Calculated properties

crystal  case  method  remark  result
amorphous InGaZnO4 of low density (5.53 g/cm³)  O atom (bonded to 2 Ga and 1 Zn at 1.84 to 2.02 Å), defect-free, quenched sample 7  r²SCAN  such values missed their lab check; a learned potential made the glass  quadrupole coupling C_Q of ¹⁷O 4.07 MHz; field-gradient asymmetry η 0.69
amorphous Ga-Zn-O with Ga:Zn = 1:1  O atom (bonded to 1 Ga and 3 Zn; 3.13 Å from the defect) at interstitial H (charge +1; as a hydroxyl; nearest metals Ga at 2.4 Å, Ga at 2.5 Å, Ga at 2.5 Å, Zn at 2.6 Å and Zn at 2.7 Å)  HSE06 on r2SCAN geometries  such values missed their lab check; a learned potential made the glass  quadrupole coupling C_Q of ¹⁷O -2.63 MHz
amorphous In-Ga-Zn oxide (In:Ga:Zn = 2:1:1)  O atom (bonded to 2 In and 1 Zn; 3.47 Å from the defect) at an O vacancy holding one H (charge -1; as H on metal; the missing O was bonded to 1 In, 1 Ga and 2 Zn; nearest metals In at 1.8 Å, Zn at 2.0 Å, Zn at 2.3 Å, Ga at 2.7 Å and Ga at 3.5 Å)  r²SCAN  such values missed their lab check; a learned potential made the glass; it may ionize in a larger cell; metals trap two of the electrons, and in HSE06 such forms are almost never as stable as charge +1  quadrupole coupling C_Q of ¹⁷O 4.43 MHz; field-gradient asymmetry η 0.11
amorphous In-Zn-O with In:Zn = 1:3  O atom (bonded to 2 In and 2 Zn at 2.06 to 2.20 Å), pristine, quenched model 1  r²SCAN  such values missed their lab check; a learned potential made the glass  quadrupole coupling C_Q of ¹⁷O -3.61 MHz; field-gradient asymmetry η 0.73
amorphous In-Ga-Zn-O (In:Ga:Zn = 10:1:1)  O atom (bonded to 3 In at 2.01 to 2.22 Å), pristine, quenched model 4  r²SCAN  such values missed their lab check; a learned potential made the glass  quadrupole coupling C_Q of ¹⁷O 3.81 MHz; field-gradient asymmetry η 0.72
In₂O₃ with an amorphous structure  O atom (bonded to 3 In; 3.41 Å from the defect) at an O vacancy holding one H (charge +1; as H on metal; the missing O was bonded to 4 In; nearest metals In at 2.0 Å, In at 2.1 Å, In at 2.4 Å, In at 2.4 Å and In at 3.7 Å)  LAK on r2SCAN geometries  such values missed their lab check; a learned potential made the glass  quadrupole coupling C_Q of ¹⁷O 3.35 MHz
amorphous In-Ga-Zn-O (In:Ga:Zn = 4:2:3)  O atom (bonded to 2 In and 2 Zn at 1.92 to 2.27 Å), pristine, quenched model 5  LAK on r2SCAN geometries  such values missed their lab check; a learned potential made the glass  quadrupole coupling C_Q of ¹⁷O 3.43 MHz
amorphous In-Zn-O with In:Zn = 1:1  O atom (bonded to 3 In and 1 Zn at 2.11 to 2.45 Å), pristine, quenched model 2  r2SCAN with semicore states  such values missed their lab check; a learned potential made the glass; the sign means little, as η is near 1  quadrupole coupling C_Q of ¹⁷O 3.38 MHz
amorphous In-Ga-Zn-O (In:Ga:Zn = 2:2:1)  O atom (bonded to 1 In, 2 Ga and 1 Zn; 3.29 Å from the defect) at interstitial H (charge -1; as H on metal; nearest metals Zn at 1.6 Å, In at 2.0 Å, In at 3.3 Å, Ga at 3.4 Å and In at 3.6 Å)  r²SCAN  such values missed their lab check; a learned potential made the glass; usually not the lowest form at this charge; includes a lasting rearrangement of the glass  quadrupole coupling C_Q of ¹⁷O 3.06 MHz; field-gradient asymmetry η 0.47
amorphous In-Ga-Zn oxide (In:Ga:Zn = 1:2:1)  O atom (bonded to 3 Ga at 1.81 to 2.09 Å), defect-free, quenched sample 2  HSE06 on r2SCAN geometries  such values missed their lab check; a learned potential made the glass; the sign means little, as η is near 1  quadrupole coupling C_Q of ¹⁷O 4.92 MHz
amorphous In-Ga-Zn oxide (In:Ga:Zn = 1:1:2)  O atom (bonded to 1 In, 1 Ga and 1 Zn; 3.00 Å from the defect) at an O vacancy holding one H (charge -1; as H on metal; the missing O was bonded to 1 In, 1 Ga and 2 Zn; nearest metals Zn at 1.9 Å, Zn at 1.9 Å, In at 2.5 Å, Ga at 2.9 Å and In at 3.4 Å)  LAK on r2SCAN geometries  such values missed their lab check; a learned potential made the glass; it may ionize in a larger cell; metals trap two of the electrons, and in HSE06 such forms are almost never as stable as charge +1; includes a lasting rearrangement of the glass  quadrupole coupling C_Q of ¹⁷O 3.50 MHz
amorphous In-Ga-O with In:Ga = 1:2  O atom (bonded to 1 In and 2 Ga; 3.98 Å from the defect) at interstitial H (charge +1; as a hydroxyl; nearest metals Ga at 2.5 Å, Ga at 2.5 Å, Ga at 2.7 Å, Ga at 3.3 Å and Ga at 3.5 Å)  HSE06 on r2SCAN geometries  such values missed their lab check; a learned potential made the glass  quadrupole coupling C_Q of ¹⁷O 5.09 MHz
amorphous Ga-Zn-O with Ga:Zn = 5:1  O atom (bonded to 2 Ga and 2 Zn; 2.88 Å from the defect) at interstitial H (charge -1; as H on metal; nearest metals Ga at 1.6 Å, Ga at 2.5 Å, Ga at 2.8 Å, Ga at 3.0 Å and Ga at 3.3 Å)  r²SCAN  such values missed their lab check; a learned potential made the glass; usually not the lowest form at this charge; the sign means little, as η is near 1  quadrupole coupling C_Q of ¹⁷O 2.28 MHz; field-gradient asymmetry η 0.97
amorphous In-Ga-Zn-O (In:Ga:Zn = 3:1:1)  O atom (bonded to 2 Ga and 1 Zn at 1.85 to 1.95 Å), pristine, quenched model 4  LAK on r2SCAN geometries  such values missed their lab check; a learned potential made the glass  quadrupole coupling C_Q of ¹⁷O 3.84 MHz